Calculated properties

We ran transition-state theory on ωB97M-V//r2SCAN+rVV10 on the reaction SiMe3(NMe2) → SiMe3* + NMe2* (opening one of the surface's Si-O bonds; SiMe3(NMe2) = (dimethylamino)trimethylsilane) on OCH3-covered SiO2(101) in the α-cristobalite phase with an areal density of 4.9 OCH3/nm² (1.63 nm² cell, gas at 10 Pa) (remark: r2SCAN+rVV10 missed its lab check on sticking probabilities; a higher saddle may lie on the way; a lower, reacted state exists; an unconfirmed saddle; from a constrained structure, not a true saddle; with estimated vibrations) and found that its log10 of the rate constant from the adsorbed state in s⁻¹ at 250 °C is -19.4. We ran transition-state theory on rev-vdW-DF2//r2SCAN+rVV10 on the reaction Hf(OiPr)4 → C12H27HfO4* + H* (by C-H scission; Hf(OiPr)4 = tetraisopropoxohafnium) at a full inhibitor layer of butanethiol (bound by BuSH → C4H9S* + ½ H2; 6.1 per nm²) on bare Cu(111) (1.48 nm² cell, gas at 10 Pa) (remark: not checked against measurements; a surface atom is drawn up, over an unknown barrier; from a constrained structure, not a true saddle; with estimated vibrations) and found that its log10 of the rate constant from the adsorbed state in s⁻¹ at 250 °C is -20.7 and its log10 of the reactive uptake coefficient at 250 °C is -35.5. When the reaction MoOCl4 → MoOCl3* + Cl* on aminated m-HfO2(001) slab carrying bridge-bonded NH2 (3.8 nm⁻²) and bridge-bonded OH (3.8 nm⁻²) (1.06 nm² cell, gas at 10 Pa) is calculated with transition-state theory on HSE06-D3(BJ)//r2SCAN+rVV10 (remark: r2SCAN+rVV10 missed its lab check on sticking probabilities; the saddle may be that of another motion; the slab has a lower form), the log10 of the rate constant from the adsorbed state in s⁻¹ at 250 °C is 11.3. When the reaction Hf(OiPr)4 → Hf(OiPr)3* + OiPr* (Hf(OiPr)4 = tetraisopropoxohafnium) at a full inhibitor layer of aniline (bound by aniline → C6H6N* + ½ H2; 2.7 per nm²) on W(110) (clean surface) (1.48 nm² cell, gas at 10 Pa) is calculated with transition-state theory on optB88-vdW//r2SCAN+rVV10 (remark: not checked against measurements; with estimated vibrations), the log10 of the rate constant from the adsorbed state in s⁻¹ at 250 °C is -4.8. When the reaction O-H* + Ru(C6H6)(chd) → O-Ru(chd)(C6H6·H)* (Ru(C6H6)(chd) = (benzene)(1,3-cyclohexadiene)ruthenium) on TiN(111), with a full layer of O in the places of the next N, and H on one O in three (0.93 nm² cell, gas at 10 Pa) is calculated with transition-state theory on optB88-vdW//r2SCAN+rVV10 (remark: r2SCAN+rVV10 missed its lab check on sticking probabilities; with estimated vibrations), the log10 of the rate constant from the adsorbed state in s⁻¹ at 250 °C is -4.3.